{"formula": "solid C4H14N2Si2 (SMILES CN(C)N1[SiH2]CC[SiH2]1)", "case": "molecular crystal, space group P21/c, Z = 4 in the primitive cell", "xc": "rev-vdW-DF2", "mean Si-N bond length [Å]": 1.751, "mean Si-C bond length [Å]": 1.891, "shortest intermolecular Si-H contact [Å]": 3.01, "shortest intermolecular Si-N contact [Å]": 3.59, "shortest intermolecular H-H contact [Å]": 2.24}
{"formula": "iridium (211) substrate carrying an adsorbed layer of atomic carbon", "case": "A = 1.09 nm²", "xc": "rev-vdW-DF2", "remark": "the surface itself rearranges", "mean formation energy per adsorbate (16.4 per nm², against CH4(g) and H2(g)) [eV]": 2.26, "mean formation energy per adsorbate (17.4 per nm², against CH4(g) and H2(g)) [eV]": 2.33}
{"formula": "gaseous WClBr3", "case": "name: tribromochlorotungsten", "xc": "binary-encounter-Bethe (BEB) theory on Hartree-Fock orbitals with an ωB97M-V threshold", "remark": "not checked against measurements; Hartree-Fock's electronic state may differ from DFT's", "total electron-impact ionization cross section at 70 eV [Å²]": 18.5, "total electron-impact ionization cross section at 100 eV [Å²]": 17.6, "total electron-impact ionization cross section at 200 eV [Å²]": 13.5, "total electron-impact ionization cross section at 500 eV [Å²]": 7.69, "total electron-impact ionization cross section at 1000 eV [Å²]": 4.60}
{"formula": "slab model of the orthorhombic Pca21 ZrO2 (100) surface (free-standing, 6 cation layers)", "case": "polar axis [001], HCl-covered surfaces (1 HCl/26 Å² each)", "xc": "one-shot HSE06 on r2SCAN+rVV10 orbitals and geometries", "remark": "this method missed its lab check; sensitive to the arrangement of H; the k-mesh can miss a band edge", "ionisation energy (from the bulk band edge, mean of both faces) [eV]": 9.18}
{"formula": "clean (100) surface of TiN", "case": "reaction [C4H7O]* + Mo(PhEt)2 → [C4H7O]Mo(PhEt)* + PhEt (Mo(PhEt)2 = bis(ethylbenzene)molybdenum) at a full inhibitor layer of butanal (bound by butanal → C4H7O* + ½ H2; 5.6 per nm²), supercell area of 1.78 nm²", "xc": "rev-vdW-DF2//r2SCAN+rVV10", "remark": "not checked against measurements; a higher saddle may lie on the way; from a constrained structure, not a true saddle", "transition-state energy (relative to the separated reactants) [eV]": 4.35}
{"formula": "amorphous multicomponent oxide with In, Ga and Zn cations in a mole ratio of 3:2:1", "case": "H atom (neighbours Zn at 1.74 Å (which has 3 O), Ga at 1.76 Å (4 O); nearest O at 2.54 and 2.63 Å) at an O vacancy holding one H (charge 0; as H on metal; the missing O was bonded to 1 In, 1 Ga and 1 Zn; nearest metals Ga at 1.9 Å, In at 2.0 Å, Zn at 2.3 Å, In at 2.8 Å and Ga at 3.0 Å)", "xc": "LAK on r2SCAN geometries", "remark": "not checked against measurements; a learned potential made the glass; it may ionize in a larger cell; this form is never the stable one in HSE06", "isotropic ¹H hyperfine coupling [MHz]": 43.8, "principal ¹H hyperfine value (smallest in size) [MHz]": 38.3, "principal ¹H hyperfine value (middle in size) [MHz]": 39.5, "principal ¹H hyperfine value (largest in size) [MHz]": 53.6}
{"formula": "a Si vacancy with added H near the interface of HfO2/SiO2 on Si0.75Ge0.25(001) strained to Si", "case": "3.1 Å into the Si0.75Ge0.25 from interface 1, the upper (001) face of Si0.75Ge0.25 against SiO2", "xc": "HSE06", "remark": "one site in one model; this method missed its lab check", "isotropic Si-29 hyperfine coupling of the atom with the most spin (charge state -2) [MHz]": -585.7}
{"formula": "monoclinic HfO2", "sg": "P21/c", "case": "vacancy of O, on the O site with 3 Hf neighbours at a mean 2.08 Å, net spin 0 μB at charge +2 and 1 μB at charge +1", "xc": "r2SCAN", "remark": "the host also self-traps holes; such energies were too low in their lab check", "vertical emission energy if radiative (hole capture at charge +1) [eV]": 1.65, "vertical photoionization energy (hole release from charge +2) [eV]": 4.03}